{"formula": "monoclinic Li₃Sc(BO₃)₂", "sg": "P2₁/c", "xc": "r²SCAN", "partial atomic volume of the most easily extracted lithium atom [Å3]": -3.5, "M_tot(cell with one Li atom removed) − M_tot(pristine cell) [μ_B]": 0.92}
{"formula": "orthorhombic KLi₂BO₃", "sg": "Pmmn", "case": "element: Li", "xc": "r²SCAN", "partial atomic volume of the most easily extracted lithium atom [Å3]": -2.8, "M_tot(cell with one Li atom removed) − M_tot(pristine cell) [μ_B]": 1}